Task: estimate the GGA-PBEsol result for the (100) face of Fe$_2$CaPAs (I4mm) (3.9 Å film).
Answer: surface formation energy 1.67 J/m²

Q: What does r²SCAN give for Sr2TiNbO6 (P4/mmm)?
A: The cell length a is 5.618 Å and the lattice constant c is 3.982 Å.

Task: estimate the MACE-MPA-0 (machine-learned potential) result for a neutral Pt antisite on the Si site (next to 6 Ni, 2 Pd and 1 Pt) in Ni$_3$Pd$_2$PtSi$_3$ (Amm2) (36-atom cell, from the pure elements).
Answer: E$_f$ 2.95 eV

Task: estimate the PBE+D3(BJ) result for a 2D slab of BiSbTe$_3$ (R3m) (3 layers).
Answer: energy of cleavage 0.48 J/m²

Q: What does GGA-PBE give for the (100) face of VScSi$_2$ (Pmn2$_1$) (7.2 Å film)?
A: The computed band gap E$_g$ is 0.00 eV.

Q: What does GGA-PBEsol give for a neutral Si vacancy (site 1 of 2) in GeSi3O8 (Cmmm) (24-atom cell, from the pure elements)?
A: The E$_f$ is 14.21 eV.

Task: estimate the rev-vdW-DF2 result for CoSBr (Pmmn).
Answer: near-Fermi-level density of states (DOS, window half-width ≈ 0.2 eV) 0.275 states/eV per atom

Q: What does MACE-MPA-0+D3(BJ) (machine-learned potential) give for the (001) face of InScN$_2$ (I4$_1$/amd) (4.5 Å film)?
A: The surface formation energy is 1.40 J/m².